First-principles data

1. tetragonal Pb2Hg2ZnSe5 [I-4m2], in the unit cell of Cd2Hg2ZnSe5: PBEsol (remark: doubtful) electron effective mass m* 0.43 m0
2. C2As2F12N2Te4 [P21/c], at 1 GPa: HSE06+D3 (remark: doubtful) electron effective mass m* 2.41 m0
3. orthorhombic Pt3Rh2Al [Cmmm], in the unit cell of Pt3Cu2Al: PBEsol DOS within ~0.4 eV of EF 1.143 states/eV per atom, polycrystalline shear modulus in the Voigt-Reuss-Hill approximation 75.60 GPa, E_VRH 210.4 GPa, Poisson's ratio (Hill) 0.392, longitudinal acoustic velocity (polycrystalline average) 5.029 km/s, transverse sound velocity vt of the polycrystalline aggregate 2.122 km/s
4. tetragonal Ca2CrO4 [I4/mmm]: optPBE-vdW net spin moment 0.3 μB/atom
5. orthorhombic LiSb3O4Br2 [Amm2]: PBEsol volume 17 Å³ per atom
6. CuMoO4-III [P-1]: HSE06 theoretical band gap Eg 2.5 eV
7. monoclinic In3Ga2AlP6 [Pm]: HSE06@PBE theoretical band gap Eg 1.9 eV
8. trigonal In6N5As [P31m], uniaxial strain ∥ [11-20]: -0.8%: HSE06 theoretical band gap Eg 0.3 eV
9. trigonal MnNb2S4Se2 [P3m1], magnetic moments reversed on every other (10-10) plane: HSE06 (remark: doubtful) net spin moment 0.0 μB/atom
10. AlB4N5 [I-4m2]: r²SCAN volume 7 Å³ per atom
11. orthorhombic TaVO4 [Pmn2_1]: SCAN net spin moment 0.3 μB/atom
12. tetragonal Pd2Al [I4/mcm]: PBEsol volume 15 Å³ per atom